LDA (VASP, on a learned potential's structure, mesh ang: 32) predicts that the (320) Σ13 coincidence-site-lattice boundary of rhodium with an interstitial boron atom in hole 1 has a segregation energy normalized by the number of defects of -1.48 eV and a grain boundary excess energy of 0.85 J/m2.

LDA (CP2K, on a learned potential's structure) predicts that Ru GB (10-13) with interstitial impurities (S at site 1, O at site 3) has a specific resistance AR of 0.694 fΩ m².